harmonic transition-state theory on RPBE//rev-vdW-DF2 predicts that CH3NH2_ad → CH3NH_ad + H_ad on RhSi(011) (MnP-type, Si-terminated, axes b < a < c) has a log10(k1/s⁻¹), forward step, T = 200 °C of 5.7, a log10(k1/s⁻¹), forward step, T = 300 °C of 7.0, a log10(k1/s⁻¹), forward step, T = 400 °C of 7.9, a log10 kb (s⁻¹ per site, unit coverages) at 300 °C of 5.3 and a log10 of the reactive sticking probability at 300 °C of -3.3.
RPBE//rev-vdW-DF2 gives the reaction Ru(acac)3* + H* → Ru(acac)2* + Hacac* on Ru(0001) (Hacac: acetylacetone (enol), acac: acetylacetonate) (remark: an adsorbed state has a lower form, perhaps behind a barrier; only an estimate, as no saddle converged) an Ea relative to separately adsorbed reactants of 0.92 eV.
r2SCAN predicts that a defect pair of a silicon monovacancy and a carbon-for-silicon substitution (V_Si–C_Si) in zinc-blende Si0.5Ge0.5 (F-43m, cubic) (ordered alloy, total magnetic moment 1 μB for q = -1 and 0 μB for q = -2) (remark: the spin is unsure; the same atoms are lower as another defect; such values missed their lab check) has a relaxation energy in charge state -1, from the equilibrium geometry of charge state -2 of 0.10 eV, a Huang–Rhys factor in charge state -1, starting from the geometry of charge state -2 of 7.4, a ħω_eff, charge state q = -1, along the -1/-2 configuration coordinate of 13 meV, a relaxation energy in charge state -2, from the equilibrium geometry of charge state -1 of 0.11 eV, a Huang–Rhys factor in charge state -2, starting from the geometry of charge state -1 of 7.7 and a ħω_eff, charge state q = -2, along the -1/-2 configuration coordinate of 14 meV.
r2SCAN gives AlNi (Pm-3m, cubic) ((111) biaxial tension, equal in-plane strains, zero out-of-plane normal stress) an average in-plane true stress at 0.8% biaxial strain of 3.10 GPa, an average in-plane true stress at 2% biaxial strain of 7.41 GPa, an average in-plane true stress at 4% biaxial strain of 13.6 GPa, an average in-plane true stress at 6% biaxial strain of 18.6 GPa and an average in-plane true stress at 8% biaxial strain of 22.7 GPa.
RPBE gives the Σ17 (530)[001] symmetric tilt grain boundary in fcc Au (remark: the same calculation in r2SCAN missed its lab check) a σGB (grain boundary energy) of 0.346 J m-2.
r2SCAN ΔSCF on HSE06 geometries predicts that an O atom (bonded to 4 Zr at 2.15 to 2.36 Å; 5.4 Å into the monoclinic ZrO2 from the interface) in a stack of interface model of monoclinic ZrO2(001) on a-SiO2 (remark: atoms' shifts narrowly missed their lab check; one small model of the interface) has an O 1s core-electron binding energy (CEBE) minus its mean inside the monoclinic ZrO2 of 0.25 eV.
PBEsol gives Au3Rb2 (Immm, orthorhombic) (r2SCAN-optimized geometry with lattice parameters a < b < c) a ρ₀λ product along a (constant mean free path approximation) of 23.3 ×10⁻¹⁶ Ω m², a resistivity–mean free path product for transport along b, constant-λ approximation of 22.7 ×10⁻¹⁶ Ω m², a c-axis ρ₀λ figure of merit in the constant-mean-free-path approximation of 72.4 ×10⁻¹⁶ Ω m² and a ratio λ/⟨σ⟩ of mean free path to direction-averaged conductivity (constant λ) of 29.7 ×10⁻¹⁶ Ω m².
HSE06 on r2SCAN geometries predicts that an In atom (bonded to 5 O; 2.67 Å from the defect) at interstitial H (charge +1; as a hydroxyl; nearest metals Zn at 2.4 Å, In at 2.5 Å, In at 2.7 Å, In at 2.7 Å and Zn at 3.6 Å) in InGaZnO4 in a low-density amorphous state at 5.24 g/cm³ (remark: such values missed their lab check, which had only other elements; a learned potential made the glass) has a quadrupole coupling constant C_Q of ¹¹⁵In of 183 MHz.
HSE06 predicts that a peroxide defect formed by hole self-trapping (charge state +2) in amorphous In-Ga-Zn-O (In:Ga:Zn = 3:1:1) (localized within a few Å of an O site at the valence band maximum, originally coordinated by Zn, Ga and In at 1.87, 1.92 and 2.03 Å, respectively) (remark: a learned potential made the glass; not checked against measurements, and a related check on crystals missed; one site in one model) has an Ec − ε(+2/0) of 1.06 eV and an ε(+2/0) − Ev of 0.93 eV.
r2SCAN+rVV10 gives a freestanding (-101)-oriented monoclinic ZrO2 (P21/c) thin film with a thickness of 8 cation layers (each face with 3 O exchanged for NH per 35 Å²) (remark: not checked against measurements) a surface energy per unit area (mean of both faces, relative to the crystal and free NH3 and H2O at 0 K) of 3.02 J m-2, a relative energy ΔE with the bulk m-phase (P21/c) and isolated NH3 and H2O at 0 K as reference states of 834.1 meV per cation and an energy per O-to-NH exchange on the clean film by reaction with NH3 and loss of H2O (products minus reactants) of 1.007 eV.
transition-state theory on optB88-vdW//r2SCAN+rVV10 gives the reaction Ru(chd)(CO)3 → Ru(chd)(CO)2* + CO (Ru(chd)(CO)3 = tricarbonyl(1,3-cyclohexadiene)ruthenium) on model SiOCH: methylated a-SiO2, 2.8 Si-CH3 nm⁻², 1.4 OH nm⁻² (A = 1.45 nm², P = 10 Pa) (remark: not checked against measurements; one patch of a glass that a learned potential made; the slab may have a lower form; with estimated vibrations) an EA (Arrhenius) for volatile product desorption at 250 °C of 0.37 eV and a log10 of the desorption rate constant of the gaseous product in s⁻¹ at 250 °C of 11.1.
scalar-relativistic r2SCAN predicts that a free pair of neutral boron and thallium atoms (lowest state found, positive when the dipole vector (− to +) points toward Tl) has a dipole at 1.8 Å internuclear separation of 1.84 D and a dipole at 2 Å internuclear separation of 2.06 D.
PBE0-D3(BJ)/SMD//B3LYP-D4 predicts that Y–O bond rupture upon HF2⁻ attack on the Y-silicate model compound Y(OH)2(H2O)-OSi(OH)3 in aqueous media (3 additional explicit water molecules, 1 M etchant, pathway in which the metal first binds the incoming group) (remark: this method missed its lab check; the metal has fewer neighbors than in many solids, so may react far more easily than its film; the metal may hold too few waters; ωB97M-V's barriers on metals are below measured ones; forms with a further bridge, which can be much lower, were left out) has an effective activation Gibbs energy at 25 °C (maximum rise above the lowest preceding minimum, reactants included) of 36.9 kJ/mol and a decadic logarithm of the Eyring–Polanyi rate per bond in s⁻¹ at 25 °C with etchant at 1 mol dm⁻³ of 6.3.
transition-state theory on optB88-vdW//r2SCAN+rVV10 predicts that the reaction O-H* + ZrCp(NMe2)3 → O-Zr(C5H5)(NMe2)2* + HNMe2 (ZrCp(NMe2)3 = (cyclopentadienyl)tris(dimethylamido)zirconium) on amorphous HfO2 with 6.7 OH per nm² (1.19 nm² cell, gas at 10 Pa) (remark: r2SCAN+rVV10 missed its lab check on sticking probabilities; an upper limit; includes a rearrangement of the surface; no saddle was found; one patch of a glass that a learned potential made) has a log10 of the net turnover frequency in s⁻¹ at 150 °C, neglecting competing reactions of 4.2, a log10 of the net turnover frequency in s⁻¹ at 250 °C, neglecting competing reactions of 4.1, a log10 of the net turnover frequency in s⁻¹ at 350 °C, neglecting competing reactions of 4.1 and a log10 of the net turnover frequency in s⁻¹ at 450 °C, neglecting competing reactions of 4.0.
binary-encounter-Bethe (BEB) theory on Hartree-Fock orbitals with an ωB97M-V threshold predicts that gaseous AsN (name: arsenic mononitride) (remark: not checked against measurements) has a 100 eV total electron ionisation (EI) cross-section of 5.02 Å², a 200 eV total electron ionisation (EI) cross-section of 3.86 Å², a 500 eV total electron ionisation (EI) cross-section of 2.21 Å² and a 1000 eV total electron ionisation (EI) cross-section of 1.33 Å².
PBEsol predicts that Al ad-cluster of 5 atoms on Rh(111) (putative global minimum, unreacted with the surface) (remark: the same calculation in r2SCAN+rVV10 missed its lab check; a larger cell may hold a lower, longer shape) has a −E_form per atom of the adsorbed cluster, relative to isolated adatoms (positive = stable) of 0.18 eV, a ΔE for detaching one adatom to infinite separation on the surface of 0.32 eV, an energy per atom relative to the bulk metal of -1.13 eV, an average energy per atom needed to remove all atoms of the cluster from the surface to vacuum as free atoms of 4.94 eV and a fragmentation energy into adsorbed clusters of 3 and 2 atoms of 0.37 eV.